DFT results

According to r²SCAN+rVV10, a ferroelectric Pca2_1 Hf0.5Zr0.5O2(001) film sandwiched between Mo(110) electrodes under short-circuit conditions (8 cation planes thick, ordered alloy, bcc Mo strained to fit the film, abrupt single-domain model, polarization counted from cubic fluorite, with 1/2 O removed and 1/2 N added for each outermost cation at its top interface, polarized toward the top interface) (remark: not checked against measurements) has an out-of-plane polarization change ΔP_z from cubic fluorite to the film-center structure at zero field of 52.9 μC/cm2, an electric displacement field at the center of the film of 52.2 μC/cm2, an out-of-plane lattice strain in the center of the film relative to bulk under the same in-plane strain of 0.0 % and a mean bulk cation–anion polar displacement along the out-of-plane direction of 0.29 Å.